beta-mercury(II) sulfide, Co$_{\mathrm{Hg}}$, 1 out of 16 by HSE (remark: doubtful: it includes the strain energy of another functional's geometry) => substitution energy -1.26 eV
molybdenum hemicarbide in P$\bar{3}$1m, #162, Au$_{\mathrm{Mo}}$, 1 out of 18 by optB88-vdW (remark: doubtful: it includes the strain energy of another functional's geometry) => substitution energy 2.34 eV
TaMo$_{3}$S$_{6}$Se$_{2}$ in P$\bar{6}$m2, #187, As$_{\mathrm{S}}$ (site 3 of 3), 1 out of 18 by r2SCAN+D3(BJ) => substitution energy 1.93 eV
Ta$_{10}$Ga$_{6}$C in P$\bar{3}$1m, #162, Pb$_{\mathrm{Ga}}$, 1 out of 12 by HSE => substitution energy 2.17 eV
A15 Nb$_{3}$In, Na$_{\mathrm{In}}$, 1 out of 8 by r2SCAN+SOC => substitution energy 3.67 eV
MgAl6HfN8 in C2/m, In substituting for Al (site 1 of 3), 1 in 12 by rSCAN (remark: doubtful: it includes the strain energy of another functional's geometry) => substitution energy 4.75 eV
Cu$_{3}$SbTe$_{4}$ in I$\bar{4}$2m, #121, Ag$_{\mathrm{Cu}}$ (site 2 of 2), 1 out of 12 by GGA-PBEsol => substitution energy 0.17 eV
ScZr3Ru4 in R-3m, Mg substituting for Sc, 1 in 4 by HSE (remark: doubtful: it includes the strain energy of another functional's geometry) => substitution energy 1.32 eV